DFT results

According to RPBE//rev-vdW-DF2, atomic O adsorbed on Ru(0001) precovered with 1.3 chd per nm² (1.59 nm² cell, chd: 1,3-cyclohexadiene) (remark: the same calculation in rev-vdW-DF2 missed its lab check on clean surfaces; the search may have missed a lower arrangement of the layer; the clean surface's cell may differ in width) has a change in adsorption energy relative to the clean surface (positive = weaker binding) of -0.01 eV.
At the rev-vdW-DF2 level, MoI2 on the (110) surface of molybdenum precovered with 10.7 nitrogen atoms per nm² (surface cell area 1.12 nm²) (remark: this method missed its lab check on clean surfaces; the surface itself rearranges; a bond is so stretched that an adsorbate may be little more than its pieces; an adsorbed state may be short-lived; the layer has a lower arrangement that the search missed) shows a change in adsorption energy relative to the clean surface (positive = weaker binding) of 0.70 eV.